According to PET-MAD-S 1.6 (machine-learned potential), trigonal ZnSiSe (P3m1) has an energy of formation of 0.1 eV per atom.
At the r²SCAN+rVV10 level, monoclinic zirconium tantalum tin selenide ZrTa2SnSe8 (P2/m) shows an energy of formation of -0.9 eV per atom.
According to BLYP, Sn2Cd6Se6TeS (Imm2) (remark: doubtful: it includes the strain energy of another functional's geometry) has an energy of formation of -0.4 eV per atom.
According to PBEsol+D3(BJ), orthorhombic Ga2In2PAsSb2 (Amm2) (remark: doubtful: it includes the strain energy of another functional's geometry) has an energy of formation of -0.1 eV per atom.